{"formula": "parallel bilayer GaSe sliding from the AbbA BccB to the AbbA CaaC configuration", "case": "at -2% biaxial strain, sites lettered from the bottom, anions in capitals", "xc": "DFT-LDA", "remark": "not checked against measurements", "2D elastic stiffness c11 (single layer) [N/m]": 92.5, "2D elastic stiffness c12 (single layer) [N/m]": 25.0}